First-principles data

We ran r²SCAN on ZrTi2N(100) surface in Cmmm, #65 and found that its electron work function is 4.17 eV.
We ran r²SCAN on SrNiAl4(150) surface in Cmcm, #63 (spin-restricted) and found that its electron work function is 3.52 eV.
We ran r²SCAN on Fe6IrSi(312) surface in P4/mmm, #123 and found that its electron work function is 4.27 eV.
We ran r²SCAN on Ti4N(001) surface in C2/m, #12 and found that its electron work function is 4.20 eV.
We ran r²SCAN on TiMoN2(10-11) surface in P6_3/mmc, #194 and found that its electron work function is 3.37 eV.
When Ca2ZnSi3(110) surface in Fmmm, #69 is calculated with r²SCAN, the electron work function is 3.78 eV.
When the (221) surface of VPd3 in Pm-3m is calculated with r²SCAN, the electron work function is 4.49 eV.
When the (111) surface of MgAg5 in Cmmm is calculated with r²SCAN, the electron work function is 4.12 eV.